Computed values

When the (110) surface of Mg4ScRh5 (P4/mmm) (6.6 Å film) is calculated with r2SCAN+SOC, the work function is 4.32 eV.
We ran MACE-MPA-0+D3(BJ) (machine-learned potential) on a neutral As-on-Sb antisite (next to 4 Ga) in Ga3AlAs2Sb2 (Pm) (32-atom cell, from the pure elements) and found that its formation energy is -0.49 eV.
When the (110) facet of Ta-Ru-Fe compound TaRu2Fe (#225) (d_slab = 4.3 Å) is calculated with vdW-DF2, the magnetic moment is 0.94 μB per atom.
When the (001) surface of CuIrS2 (C2/m) (12.2 Å film) is calculated with HSE06, the mean distance to the nearest neighbour is 2.250 Å, the distance between the film's outermost nuclei is 10.37 Å and the shortest distance between two atoms is 2.180 Å.
We ran vdW-DF-cx on a neutral zinc-on-magnesium antisite defect (next to 2 Ba, 9 Mg and 1 Zn) in Ba-Mg-Zn compound BaMg11Zn (#2) (relative to the pure elements, supercell of 26 atoms) (remark: doubtful: it includes the strain energy of another functional's geometry) and found that its formation energy is 0.08 eV.
When the Y-Ni-Ru-Ga compound Y4Ni2Ru2Ga (#8) is calculated with r2SCAN, the mean distance from Ni to its 2 nearest neighbours is 2.461 Å and the mean distance from Ru to its 2 nearest neighbours is 2.485 Å.
We ran r2SCAN on the (010) facet of Au-Al compound Au2Al (#36) (d_slab = 17.7 Å) and found that its mean distance to the nearest neighbour is 2.617 Å, its distance between the film's outermost nuclei is 15.77 Å and its shortest distance between two atoms is 2.541 Å.
We ran vdW-DF-cx on a neutral Se vacancy (next to 1 Mo and 2 Re) in Mo3ReS4Se4 (Pmm2) (24-atom cell) and found that its density of states within about 0.4 eV of the Fermi level is 0.180 states/eV per atom.
When a 2D slab of manganese cobalt selenide (MnCo2Se6) (#12) (2L) is calculated with HSE06, the work function is 5.92 eV.
When the Sc-Zr-In compound ScZr9In2 (#123) is calculated with HSEsol, the density of states within about 0.4 eV of the Fermi level is 0.839 states/eV per atom.
We ran N12 on the (001) facet of Hf5CN4 (#139) (d_slab = 11.3 Å) and found that its work function is 1.82 eV.
We ran PBEsol+D3 on the (110) facet of sodium oxide (NaO) (#64) (d_slab = 10.7 Å) and found that its electron affinity is 0.70 eV.
When a fluorine-for-oxygen substitution in lanthanum yttrium oxide (LaYO3) (#191) (sublattice concentration 1/18) is calculated with r2SCAN, the calculated widest gap near the Fermi level is 2.292 eV and the calculated gap between filled and empty levels is 0.000 eV.
When Bi substituting for Sn in SnGe11 (Cm) (1 in 4) is calculated with PBEsol, the substitution energy is 0.91 eV.
We ran PBEsol on the (101) surface of Nb5Se4 (I4/m) (12.9 Å film) and found that its density of states within about 0.2 eV of the Fermi level is 0.625 states/eV per atom.
We ran r2SCAN on a neutral indium monovacancy (next to 6 Ca and 3 Zn) in Ca-Zn-In compound CaZnIn (#157) (27-atom supercell) and found that its density of states within about 0.4 eV of the Fermi level is 0.510 states/eV per atom.
We ran r2SCAN on the (11-20) facet of zirconium titanium niobium nitride (Zr2TiNbN4) (#187) (d_slab = 7.6 Å) and found that its mean distance to the nearest neighbour is 2.091 Å, its distance between the film's outermost nuclei is 6.143 Å and its shortest distance between two atoms is 1.964 Å.
We ran r2SCAN on the (001) facet of Ti2NbCN2 (#139) (d_slab = 12.8 Å) and found that its density of states within about 0.2 eV of the Fermi level is 0.326 states/eV per atom.
When a phosphorus-for-arsenic substitution (next to 4 Y and 2 Zr) in yttrium zirconium arsenide (Y3ZrAs4) (#65) (sublattice concentration 1/16) is calculated with HISS, the density of states within about 0.4 eV of the Fermi level is 0.199 states/eV per atom.
When a tantalum-for-titanium substitution in ordered Hf0.75Ti0.25C (#12) (sublattice concentration 1/6) is calculated with r2SCAN, the lattice constant a is 5.605 Å, the lattice constant b is 3.237 Å, the lattice constant c is 21.17 Å, the mean distance from the doped site to its 6 nearest neighbours is 2.238 Å and the change in volume per atom is 0.262 %.
We ran HSE06 on the (110) facet of chalcopyrite CuBSe2 (d_slab = 9.3 Å) and found that its ionization energy is 5.81 eV.
We ran PBEsol on a neutral nitrogen monovacancy (site 1 of 2) in Al3NAsSb (#8) (relative to the pure elements, supercell of 36 atoms) and found that its formation energy is 2.13 eV.
When Ag4Zn5Al (P4/mmm) is calculated with PET-MAD-S 1.6 (machine-learned potential), the formation energy is -0.02 eV per atom.
When NaCl-type RaO is calculated with DD-r2SCANH, the calculated widest gap near the Fermi level is 3.925 eV and the calculated gap between filled and empty levels is 3.925 eV.
When a film, in (110) orientation, of Mg-Au-Ag compound Mg2AuAg (roughly 9 Å in thickness, outermost Ag sites occupied by Pd) is calculated with HSE06 (remark: doubtful), the density of states within about 0.2 eV of the Fermi level is 0.332 states/eV per atom.
We ran r2SCAN on an indium-for-germanium substitution (next to 1 C) in SnGe4C (#8) (4.17% In-doped) and found that its density of states within about 0.4 eV of the Fermi level is 0.112 states/eV per atom.
When a 2D slab of sodium technetium iodide (Na2TcI6) (#148) (3L) is calculated with r2SCAN+rVV10, the work function is 6.05 eV.
When the (100) facet of MgCd2S2Se (#44) (d_slab = 6.2 Å) is calculated with mTASK, the calculated band gap is 3.63 eV.
When the (100) facet of Ti-Mo-Al compound TiMo2Al2 (#127) (d_slab = 13.5 Å) is calculated with LDA, the density of states within about 0.2 eV of the Fermi level is 0.693 states/eV per atom.
When the (100) facet of Fe-Ni-Ga compound FeNi5Ga2 (#139) (d_slab = 7.3 Å) is calculated with r2SCAN, the magnetic moment is 0.60 μB per atom.
When CsKSiH6 (#216) is calculated with r2SCAN, the electron effective mass is 0.45 electron masses.
We ran r2SCAN on a hafnium-for-tungsten substitution in W-Rh compound WRh3 (#194) (sublattice concentration 1/6) and found that its lattice constant a is 5.478 Å, its lattice constant c is 4.366 Å, its mean distance from the doped site to its 12 nearest neighbours is 2.755 Å and its change in volume per atom is 1.041 %.